## Nb<sub>4</sub>ZnGa (space group P4/mcc, tetragonal)
DFT-r2SCAN results
shortest Ga–Ga distance: 2.58 Å
shortest Zn–Zn distance: 2.58 Å
NN Nb–Zn separation: 2.69 Å

## EuGdSe2 (space group R-3m)
r2SCAN+rVV10 results
NN Gd–Se separation: 2.92 Å
NN Eu–Se separation: 3.00 Å

## C6H6BrCdNO3 (space group P-1)
r2SCAN+rVV10 results
NN H–Br separation: 2.40 Å

## SrMg<sub>2</sub>Ga<sub>6</sub> (space group Immm, orthorhombic)
DFT-r2SCAN results
shortest Ga–Ga distance: 2.49 Å
NN Mg–Ga separation: 2.68 Å
NN Sr–Ga separation: 3.21 Å

## SbAs<sub>3</sub> (space group Pmmn, orthorhombic)
DFT-r2SCAN results
shortest As–As distance: 2.48 Å
NN Sb–As separation: 2.67 Å

## Sc<sub>2</sub>Ni<sub>2</sub>Be (space group C2/c, monoclinic)
DFT-r2SCAN results
NN Ni–Be separation: 2.26 Å
NN Sc–Ni separation: 2.65 Å

## Ba<sub>4</sub>Si<sub>2</sub>Te<sub>5</sub>Se<sub>3</sub> (space group P1, triclinic)
r2SCAN+rVV10 results
NN Si–Se separation: 2.26 Å
NN Si–Te separation: 2.49 Å
NN Ba–Se separation: 3.29 Å

## K<sub>2</sub>AgGeBr<sub>5</sub> (space group Cmc2<sub>1</sub>, orthorhombic)
r2SCAN+rVV10 results
NN Ag–Br separation: 2.57 Å
NN Ge–Br separation: 2.63 Å
NN K–Br separation: 3.19 Å

## Sr<sub>2</sub>Cu<sub>3</sub>As<sub>4</sub> (space group P-4m2, tetragonal)
DFT-r2SCAN results
NN Cu–As separation: 2.45 Å
NN Sr–Cu separation: 3.18 Å

## Pu2NaF7 (space group No. 166)
DFT-r2SCAN results
NN Pu–F separation: 2.21 Å
NN Na–F separation: 2.49 Å

## Sr<sub>2</sub>Pd<sub>3</sub>Si<sub>5</sub> (space group Ibam, orthorhombic)
DFT-r2SCAN results
NN Pd–Si separation: 2.48 Å
shortest Si–Si distance: 2.49 Å
NN Sr–Si separation: 3.18 Å

## CsCeAuSe<sub>3</sub> (space group Cmcm, orthorhombic)
r2SCAN+rVV10 results
NN Au–Se separation: 2.56 Å
NN Ce–Se separation: 2.87 Å
NN Cs–Se separation: 3.58 Å

## Cs<sub>3</sub>B<sub>3</sub>Se<sub>10</sub> (space group P-1, triclinic)
r2SCAN+rVV10 results
NN B–Se separation: 2.04 Å
NN Cs–Se separation: 3.58 Å

## AgInSnSe<sub>3</sub> (space group Cmcm, orthorhombic)
r2SCAN+rVV10 results
NN Ag–Se separation: 2.55 Å
NN In–Se separation: 2.72 Å
NN Sn–Se separation: 2.75 Å

## ScNbSb (space group Pnma, orthorhombic)
DFT-r2SCAN results
shortest Nb–Nb distance: 2.80 Å
NN Nb–Sb separation: 2.80 Å
NN Sc–Sb separation: 2.94 Å

## Na<sub>2</sub>Tl<sub>2</sub>PdO<sub>6</sub> (space group C2/m, monoclinic)
DFT-r2SCAN results
NN Pd–O separation: 2.00 Å
NN Tl–O separation: 2.27 Å
NN Na–O separation: 2.36 Å

## CoNi<sub>3</sub>Ir<sub>2</sub> (space group Fddd, orthorhombic)
DFT-r2SCAN results
NN Ni–Ir separation: 2.53 Å
NN Co–Ir separation: 2.56 Å

## PdCu5Al6 (space group Cmmm)
DFT-r2SCAN results
NN Cu–Al separation: 2.54 Å
NN Pd–Al separation: 2.60 Å

## Cs<sub>3</sub>AgCo<sub>2</sub>Br<sub>8</sub> (space group P-3m1, trigonal)
r2SCAN+U+rVV10 results
NN Co–Br separation: 2.36 Å
NN Ag–Br separation: 2.83 Å
NN Cs–Br separation: 3.45 Å

## KCu4(PO4)3 (space group P-1)
DFT-r2SCAN results
NN P–O separation: 1.50 Å
NN Cu–O separation: 1.88 Å
NN K–O separation: 2.69 Å

## MgMn5O7F (space group R3m)
r2SCAN+U results
NN Mg–F separation: 1.93 Å
NN Mn–O separation: 1.95 Å

## C<sub>17</sub>H<sub>10</sub>BrNO<sub>3</sub> (space group P-1, triclinic)
r2SCAN+rVV10 results
NN C–H separation: 1.08 Å
NN C–O separation: 1.22 Å
NN C–N separation: 1.33 Å
shortest C–C distance: 1.36 Å
NN C–Br separation: 1.91 Å

## La<sub>2</sub>Au<sub>3</sub>Zn<sub>4</sub>In (space group P-4m2, tetragonal)
DFT-r2SCAN results
NN Au–Zn separation: 2.55 Å
NN Zn–In separation: 2.68 Å
NN La–Au separation: 3.32 Å

## RbTl2BiF6 (space group P21/c)
DFT-r2SCAN results
NN Bi–F separation: 2.27 Å
NN Tl–F separation: 2.68 Å
NN Rb–F separation: 2.76 Å